Calculated properties

When mobile holes (h⁺) in Mg8ZnN6 in P63/mcm is calculated with HSE06 + SOC, the Seebeck coefficient at 600 K (doping 1e+18 per cm³) is 752 μV/K, the Seebeck coefficient at 600 K (doping 1e+19 per cm³) is 553 μV/K, the Seebeck coefficient at 600 K (doping 1e+20 per cm³) is 355 μV/K and the Seebeck coefficient at 600 K (doping 1e+21 per cm³) is 157 μV/K.

We ran r2SCAN+U on Bi5V2O12 in C2 (remark: has imaginary modes) and found that its most imaginary phonon frequency is -65 cm-1, its highest phonon frequency is 744 cm-1 and its highest longitudinal phonon frequency at gamma is 742 cm-1.